Calculated properties

NbRu2Cu [P4/mmm] by r2SCAN -> DOS within ~0.2 eV of EF 0.931 states/eV per atom, ⟨vF⟩ 3.390 10⁵ m/s, isotropically averaged Drude plasma energy 5.575 eV, in-plane Drude plasma frequency 5.933 eV, intraband plasma energy for polarisation parallel to the c axis 4.780 eV, ⟨ρλ⟩ (orientational average) 7.755 10⁻¹⁶ Ω m²
InGa2Al3As4Sb2 [Cm], ε_[100] = +1.5%, uniaxial by TASK -> calculated Eg^dir 1.017 eV